## α-Al2O3 (space group R-3c), Fe on Al's site, net spin 3 μB at charge +2 and 2 μB at charge +1
r²SCAN results
remark: such values missed their lab check
emission linewidth at 0 K for electron capture by the +2 charge state: 0.66 eV

## reaction Co(CO)(NO)(g) + e⁻ → Co(CO)⁻(g) + NO(g)
PBE0-D3(BJ)//ωB97X-D3(BJ) results
remark: not checked against measurements
0 K thermochemical threshold energy: 1.37 eV

## vanadium nitride (V2N) (space group P-31m), H bound to the V vacancy, H with 5 V and 2 N neighbors
RPBE on rescaled r²SCAN geometries results
remark: not checked against measurements
interstitial H–vacancy binding energy without zero-point correction (positive = attractive): 0.17 eV
zero-point-corrected vacancy binding energy E_bind of interstitial H (ZPE from r2SCAN, positive when binding is favorable): 0.16 eV

## reaction Al(CH3)(Cp)* → Al(CH3)* + (Cp)* on Al-terminated θ-CuAl2(001)
harmonic transition-state theory on RPBE//rev-vdW-DF2 results
remark: a bond is so stretched that an adsorbate may be little more than its pieces
log10(k_f/s⁻¹) at 200 °C: 12.4
log10(k_f/s⁻¹) at 300 °C: 12.4
log10(k_f/s⁻¹) at 400 °C: 12.3

## Cl adsorbed on clean Mo(110), coverage 10.7 nm⁻², reaction 1/2 Cl2(g) → Cl(surface), periodic surface cell, 0.84 nm² in area
r²SCAN+rVV10 results
remark: this method missed its lab check
mean energy change of the reaction on going from zero to this coverage: -2.72 eV
mean energy of reaction for raising the coverage from 7.2 per nm² to this value: -1.89 eV

## cleavage of iodine from surface-bound TaI4, with TaI3 and I both staying adsorbed, on TaSi2(10-12) terminated by silicon
optB88-vdW//rev-vdW-DF2 results
remark: this method puts whole depositions too far uphill; the surface itself rearranges
energy change of the surface reaction, each species adsorbed on its own: -0.58 eV

## CpH adsorbed on bare CoSi2(111), ending in a Si-Co-Si trilayer, molecular adsorbate, areal density 0.91 nm⁻²
vdW-DF2 results
remark: not checked against measurements; the slab relaxes otherwise than in r2SCAN+rVV10; may include a relaxation of the slab itself
adsorption energy E_ads (negative = exothermic): -0.46 eV

## aqueous conversion of [HfF3(H2O)5]⁺ (dodecahedral, singlet) to [HfF3(H2O)3]⁺ (octahedral, singlet), atom balance closed with H2O(liq)
PBE0-D3(BJ)/SMD//B3LYP-D4 with no outer waters results
remark: not checked against measurements; a structure keeps a stray imaginary mode
standard free energy change ΔG° at 25 °C: -12.1 kJ/mol

## overall reaction MoBr4(g) + 4 SiH3N(CH3)2(g) = MoSi2(s) + 4 CH3NCH2(g) + 2 SiBr2(g) + 8 H2(g)
RPBE//rev-vdW-DF2 results
remark: this method missed its lab check, putting depositions too far uphill
reaction energy from total electronic energies: 4.13 eV
reaction free energy at 200 °C with each gas at 1 bar: -2.20 eV
reaction free energy at 300 °C with each gas at 1 bar: -3.30 eV
reaction free energy at 400 °C with each gas at 1 bar: -4.42 eV

## bare Ru(0001) surface, gain peak (mostly the wag of NH2 bonded to N and Ru) in the infrared difference spectrum (after less before, reacting groups only, field normal to the surface, 20 cm-1 line width) of the step N2H4 → NHNH2* + H* (N2H4 dissociates at a bond to H), computational cell 1.0 nm² in area
r²SCAN+rVV10 results
remark: not checked against measurements; the product may have lower forms
increase in infrared intensity per cell (equivalent single line of the same height): 22 km/mol

## reaction TaHF2(g) → TaF2(g) + H(g)
PBE0-D3(BJ)//ωB97X-D3(BJ) results
remark: not checked against measurements; a ground state's spin is unsure
ΔE_diss(0 K): 3.06 eV

## O3 adsorbed on bare RuAl(110), coverage 1.00 per nm², reacted: split into 3 × O (on Al and Ru), 2 O-O bonds opened
vdW-DF2 results
remark: the same calculation in r2SCAN+rVV10 missed its lab check
ΔE_ads, reactive, from the gas phase (exothermic < 0): -11.15 eV

## amorphous In-Ga-Zn-O (In:Ga:Zn = 5:1:3), 24 Zn atoms, quenched structure 3, no defects
r²SCAN results
remark: not checked against measurements; a learned potential made the glass
σ of the initial-state Zn 1s CLS over atoms: 0.21 eV
minimum initial-state ΔBE(Zn 1s) referenced to the average BE: -0.42 eV
initial-state E_B,max − ⟨E_B⟩ for the Zn 1s level of these atoms: 0.41 eV

## Si3Ge (space group P-4m2) in which As replaces 6.25% of the Ge atoms (7.5×10²⁰ cm⁻³), ordered alloy, periodically repeated neutral dopants, lattice constants fixed at the undoped r2SCAN values, no SOC
LAK on r²SCAN geometries results
remark: not checked against measurements; the sampled k-points may miss some valleys
Fermi level referenced to the CBM in the charged, jellium-compensated undoped cell with as many conduction electrons: 0.359 eV

## amorphous In-Ga-Zn-O (In:Ga:Zn = 2:1:1), O atom (bonded to 2 In and 2 Ga; to 1 In and 2 Ga without the defect; 3.10 Å from the defect) at an O vacancy holding two H (charge +2; as one H on metal and a hydroxyl; the missing O was bonded to 1 In, 1 Ga and 2 Zn; nearest metals In at 1.8 Å, Zn at 2.0 Å, Zn at 2.2 Å, Ga at 2.4 Å and Zn at 3.6 Å)
r²SCAN results
remark: such values missed their lab check; a learned potential made the glass
¹⁷O quadrupole coupling C_Q (eQV_zz/h): 2.82 MHz
η (EFG): 0.29

## amorphous HfO2 with 6.7 OH per 100 Å² of surface, reaction O-[C4H12NSi]* + HfCl4 → O-HfCl3* + [C4H12NSi]Cl at a full inhibitor layer of bis(dimethylamino)dimethylsilane (bound by SiMe2(NMe2)2 + H* → SiC4H12N* + C2H7N; 1.7 per nm²), less one molecule per cell,, 1.19 nm² of surface per supercell
r²SCAN+rVV10 results
remark: not checked against measurements; from a constrained structure, not a true saddle; one patch of a glass that a learned potential made; other bonds change too
saddle-point energy relative to the isolated reactants: -0.32 eV
activation energy E_a referenced to the adsorbed state: 1.83 eV

## wurtzite AlN (space group P6_3mc), Ga–vacancy defect pair (Ga_Al–V_N), charge +1, atom: Ga with 3 N at 1.96 to 1.97 Å, part of the defect
r²SCAN ΔSCF results
remark: such values missed their lab check, which had only other elements
Ga 2p core-level shift with respect to Ga_Al in the 0 charge state: 0.51 eV
initial-state Ga 2p binding-energy shift with respect to the Ga_Al defect with charge 0: 0.87 eV
Ga 2p XPS shift due to final-state effects (referenced to gallium substituting for aluminum in the 0 charge state): -0.36 eV

## 2H-MoS2 (space group P63/mmc), interstitial Co
DD-RSH-CAM results
remark: a lower state may be missing; this method missed its lab check
max. stable charge state q: 2 e
lowest thermodynamically stable charge state: -1 e

## α-cristobalite SiO2(101) surface with a single-silanol density of 4.9 nm⁻², reaction O-H* + MoOCl4 → O-MoOCl3* + HCl, supercell area 1.63 nm², p_gas = 10 Pa
transition-state theory on r²SCAN+rVV10 results
remark: this method missed its lab check on sticking probabilities; a lower path may exist
Arrhenius E_a of the reaction from the adsorbed state at 250 °C: 0.64 eV
log10 A (s⁻¹), reaction from the adsorbed state, 250 °C: 12.9
log10 of the surface reaction rate constant relative to the adsorbed state, k in s⁻¹, T = 250 °C: 6.7
log10 of the reverse rate constant in s⁻¹ at 250 °C: 7.9
log10 of the reactive uptake coefficient at 250 °C: -2.7

## gas-phase dissociation Ga(C5Me5)Me2 → GaMe2 + C5Me5
r²SCAN-D4//ωB97X-D3(BJ) results
remark: not checked against measurements
ΔE_diss(0 K): 2.51 eV

## cleavage of hydrogen from surface-bound (CH3)3CN, with CH3C(CH2)(CH3)N and H both staying adsorbed, on Mo3Si(110) terminated by silicon
optB88-vdW//rev-vdW-DF2 results
remark: the same calculation in rev-vdW-DF2 missed its lab check
barrier height from the adsorbed reactant to the transition state: 1.42 eV

## SiO2 on Si3N4, Si atom (bonded to 3 O at 1.62 to 1.64 Å and 1 Si at 2.35 Å; 1.3 Å from the defect's centre; 4.7 Å into the amorphous SiO2 from the interface) at an O vacancy (charge 0; 4.0 Å into the amorphous SiO2 from the interface) in a stack
HSE06 ΔSCF results
remark: atoms' shifts narrowly missed their lab check; one small model of the interface; the frozen core made Si's shifts 12% too large in test molecules; includes this model's interface dipole
Si 2p chemical shift from the average binding energy in the bulk-like region of the amorphous Si3N4 in the absence of the defect: 0.86 eV

## bare Cu(111) surface, reaction HfCl4 → HfCl3* + Cl* at a full inhibitor layer of (dimethylamino)dimethyl(octyl)silane (bound by SiMe2(nOct)(NMe2) → SiC12H28N* + ½ H2; 1.3 per nm²), less one molecule per cell,, supercell area 1.48 nm², p_gas = 10 Pa
transition-state theory on r²SCAN+rVV10 results
remark: not checked against measurements; with estimated vibrations
Arrhenius E_a of the reaction from the adsorbed state at 250 °C: 0.27 eV
log10 A (s⁻¹), reaction from the adsorbed state, 250 °C: 13.1
log10 of the surface reaction rate constant relative to the adsorbed state, k in s⁻¹, T = 250 °C: 10.5
log10 of the reverse rate constant in s⁻¹ at 250 °C: 11.9
log₁₀ of the forward reaction rate per surface site (s⁻¹) at 250 °C, back reaction ignored: 4.1

## fully OH-capped Si(111) (1:1 ratio of OH to top-layer Si), etch step (*Si)3Si(OH) + HCl(g) → (*Si)3SiCl + H2O(g) (HCl replacing OH), simulation box with 1.15 nm² in-plane area
r²SCAN+rVV10 results
change in outward dipole moment per cell after the reaction step and removal of any gaseous product, relative to the surface before the step: -0.15 e Å

## wurtzite ZnO (space group P63mc), Cu on Zn's site next to F on O's site, charge 0
r²SCAN results
remark: such values missed their lab check
initial-state O 1s core-level binding-energy shift relative to the perfect crystal (single atom 2.5 Å from the defect center, lower value of the 2 inequivalent sites at that distance): -0.48 eV
oxygen 1s initial-state chemical shift in binding energy, referenced to the perfect lattice and averaged over the 2 atoms in the higher-valued of 2 distinct sets lying 2.5 Å from the centre of the defect: -0.10 eV
ΔE_B(O 1s) w.r.t. perfect bulk (initial-state approx., 1 atom, 3.4 Å from defect center): 0.15 eV
initial-state O 1s core-level binding-energy shift relative to the perfect crystal, averaged over 2 atoms 3.8 Å from the defect center: 0.15 eV
initial-state O 1s core-level binding-energy shift relative to the perfect crystal, averaged over 2 atoms 4.2 Å from the defect center: 0.11 eV

## AlN (wurtzite), Sc content 41.7% of all cation sites, Sc in alternate (0001) layers only, no applied stress, Al28Sc20N48 supercell, polarization reversed uniformly by way of the layered hexagonal phase
r²SCAN results
remark: the same calculation in r2SCAN+rVV10 missed its lab check; real films switch at far lower fields
forward-switching intrinsic E_c, from the steepest gradient of the energy–polarization path: 15.0 MV/cm
intrinsic coercive field from the maximum slope of the switching path, backward: 15.0 MV/cm

## a-InGaZnO4 (cooling rate 3 K/ps), Ga atom (bonded to 5 O; 3.39 Å from the defect) at an O vacancy holding one H (charge +1; as H on metal; the missing O was bonded to 3 In; nearest metals In at 1.9 Å, In at 2.2 Å, In at 2.3 Å, Ga at 2.9 Å and Ga at 3.5 Å)
r²SCAN results
remark: such values missed their lab check; a learned potential made the glass
gallium-71 quadrupolar coupling C_Q: 8.7 MHz
η (EFG): 0.80

## amorphous Ta2O5 with 4.7 OH per nm², reaction O-H* + Ru(EtCp)(dmpd) → O-Ru(EtCp)* + Hdmpd (Ru(EtCp)(dmpd) = (2,4-dimethylpentadienyl)(ethylcyclopentadienyl)ruthenium), 1.27 nm² cell
HSE06-D3(BJ)//r²SCAN+rVV10 results
remark: r2SCAN+rVV10 missed its lab check on barriers; a lower path may exist; one patch of a glass that a learned potential made; the saddle may be that of another motion; the slab has a lower form
activation energy E_a referenced to the adsorbed state: 0.79 eV
saddle-point energy relative to the isolated reactants: -0.89 eV

## In- and Nb-codoped o-ZrO2 (Pca2₁), In at 3.12% and Nb at 3.12% of the cation sublattice, stress-free, single Zr30InNbO64 special quasirandom structure, collective polarization reversal through the nonpolar tetragonal intermediate
r²SCAN+rVV10 results
average anion displacement relative to the cations: 0.573 angstrom
effective charge of an anion over its travel: -1.97 e

## AbC AcB-stacked antiparallel heterobilayer of SnS2 on HfS2, site order bottom to top, uppercase = anion, coherently strained layers
rev-vdW-DF2 results
remark: not checked against measurements
VBM energy with the top-side vacuum level set to zero: -6.581 eV
E_CBM w.r.t. the vacuum above the top surface: -5.428 eV

## parallel-stacked bilayer WS2 in AbA BcB registry, -2% in-plane biaxial strain, sites labeled bottom to top, uppercase for anions and lowercase for cations
rev-vdW-DF2 results
remark: not checked against measurements; sensitive to the choice of valence shells
perpendicular distance between facing atomic planes of neighbouring layers: 3.077 angstrom

## near-interface Ga dangling bond with three N back-bonds at SiO2 on both polar faces of GaN, 0.7 Å into the GaN from interface 1, the Ga face, (0001), of GaN against SiO2, total charge 0, reaction: Ga• + H2O → Ga-OH + H
RPBE results
remark: one path at one site in one model; the released atom ends up bonded, not free; the end is hardly a minimum; the end differs between HSE06 and r2SCAN; not checked against measurements
relative energy of the final state (zero: separated neutral dangling bond and H2O gas molecule): 1.05 eV